[HSE06 with spin-orbit coupling where it matters, at 300 K] CdZn4Te5 [#156]: HSE06 hole DOS mass = 0.44 m₀
[r2SCAN] Ag2Ir2O7 [#227], neutral v(O), O-rich: formation energy = 0.89 eV
[r2SCAN] ScMnB2 [Pnma]: density ρ = 4.71 g/cm3, decomposition energy ΔE_d (compound minus competing phases) = 62 meV per atom, cohesion energy = 5.52 eV per atom, density of states at the Fermi level = 0.31 per eV per atom
[r2SCAN] Na2PdPtCuAg [P21/m]: mean atomic volume = 17.6 Å^3/atom
[r2SCAN] Zr3O3N2 [P-1]: formation energy per atom = -2.87 eV per atom
[r2SCAN+rVV10, against HSE06's band edges] AsTe2 [#5], H(i): H⁺ interstitial formation energy at the valence band edge = 1.21 eV
[HSE06] β-Li3N [P63/mmc]: magnetic moment = 0.00 Bohr magnetons per atom
[r2SCAN+rVV10] In2BiSb [#122] (remark: 81% if the elements aren't told apart): Wulff area fraction of the main facet family = 53 %
[r2SCAN] BiAl(BO3)2 [#167]: mean atomic volume = 10.2 Å^3/atom
[HSE06] Bi5Ir3Mo12O48 [R3]: theoretical direct band gap = 2.94 eV
[r2SCAN] BaTh5N6 [#12]: mean atomic volume = 18.0 Å^3/atom
[r2SCAN] LaBi2Cu3O3S3(101) surface [#59] (remark: perhaps lowered by a distortion): specific surface energy = 0.68 J/m^2
[HSE06] post-aragonite SrCO3: theoretical direct band gap = 6.76 eV
[r2SCAN] Hg3Ga2S6 [#4], no spin: mean atomic volume = 23.8 Å^3/atom
[r2SCAN+rVV10] Ho2Te5 [#63] (remark: 4f moments left out): magnetic moment = 0.00 Bohr magnetons per atom
[r2SCAN+rVV10] Mg2FeRu3Os2Si8 [#2]: formation energy per atom = -0.50 eV per atom
[r2SCAN+rVV10] NaSr5Ca2MnMo7O32(001) surface [#81]: electron affinity E_ea calculated with a semilocal XC functional = 6.07 eV, semilocal IP = 7.43 eV
[an optimally tuned hybrid with spin-orbit coupling] Mg10Zn10W6ON24Te [#143]: theoretical VBM–CBM gap = 3.89 eV
[r2SCAN+rVV10] GdCuHg10Se4S8 [P1], (010) surface: specific surface energy = 0.36 J/m^2
[r2SCAN+rVV10] RaHgTe2 [#140]: magnetic moment = 0.00 Bohr magnetons per atom
[r2SCAN+rVV10] Ag(BF4)F2 [#12]: max. atomic moment = 0.64 Bohr magnetons, magnetization = 0.00 T, energy gain of the FM state over the most stable alternative spin configuration = -79 meV per magnetic atom
[r2SCAN] Bi3Co3O11 [#201]: mean atomic volume = 10.6 Å^3/atom
[r2SCAN] cubic ZrO2: incompressibility = 257 GPa [observed: ZrO2 (cubic, Fm-3m): bulk modulus = 239 GPa (film, nanostructure, nanocrystalline, 5-10 nm grains, stabilizer-free, derived from indentation, nanoindentation)]
[HSE06] Ba2TiSnO6 [Fm-3m]: mean atomic volume = 13.3 Å^3/atom